We ran optB88-vdW on the In<sub>Al</sub> defect in AlB<sub>4</sub>Ti<sub>3</sub> [Pmmm, #47] (1 in every 4 substituted) and found that its near-Fermi-level density of states (DOS, window half-width ≈ 0.4 eV) is 0.463 states/eV per atom.

When Si substituting for O (site 1 of 2) in BaNi4O8 [R-3m] (1 in 16) is calculated with DFT-r2SCAN, the near-Fermi-level density of states (DOS, window half-width ≈ 0.4 eV) is 0.154 states/eV per atom, the spin polarisation near the Fermi level is 49.24 % and the highest spin magnetic moment among all atomic sites is 1.596 μB.

We ran HSEsol on the neutral V<sub>Cu</sub> defect in CuGa<sub>2</sub>Sc<sub>2</sub> [P4/mbm, #127] (30-atom simulation cell) and found that its near-Fermi-level density of states (DOS, window half-width ≈ 0.4 eV) is 0.485 states/eV per atom.

When the Al<sub>Zn</sub> defect (next to 1 W, 5 Zn and 8 Zr) in WZn<sub>3</sub>Zr<sub>4</sub> [P4/mmm, #123] (1 in every 12 substituted) is calculated with DFT-r2SCAN, the near-Fermi-level density of states (DOS, window half-width ≈ 0.4 eV) is 0.639 states/eV per atom.